Simulation summary

1. K3Ir4Ge4 (I-43m), (321) surface: r²SCAN+rVV10 surface energy 1.02 J/m²
2. Dy₂S₃(101) (Pnma, no. 62): DFT (r2SCAN) surface energy 0.64 J/m²
3. RuBaSi(001) (P4/nmm, no. 129): DFT (PBE) surface energy 0.14 J/m²
4. Pb₂TlCl₂F₅(001) (C2/m, no. 12): r²SCAN+rVV10 surface energy 0.23 J/m²
5. D022 Al₃Hf(110): DFT (PBE) surface energy 1.76 J/m²
6. InKCl₂(131) (Cmcm, no. 63): r²SCAN+rVV10 surface energy 0.20 J/m²
7. tetragonal LiBO₂(110): DFT (r2SCAN) surface energy 0.89 J/m²
8. NbKO₃(031) (Amm2, no. 38): r²SCAN+rVV10 surface energy 1.18 J/m²
9. Ho2RhSi3 (P63/mmc), (10-11) surface: DFT (r2SCAN) surface energy 1.39 J/m²
10. Au₂Ac₃Si₂(001) (Imm2, no. 44): DFT (r2SCAN) surface energy 0.52 J/m²
11. Sc₂CdS₄(311) (Fd3̄m, no. 227): r²SCAN+rVV10 surface energy 0.88 J/m²
12. PtMgAs(110) (F4̄3m, no. 216): DFT (r2SCAN) surface energy 0.94 J/m²